At the DFT-r2SCAN level, monoclinic Y2Bi2O7 in P2_1 shows an average Bader volume of Y of 12.9 Å^3, an average Bader volume of Bi of 15.5 Å^3 and an average Bader volume of O of 14.5 Å^3. According to DFT-r2SCAN, tetragonal ZrRhAu in I4mm has a N(E_F) including spin-orbit coupling of 0.65 per eV per atom.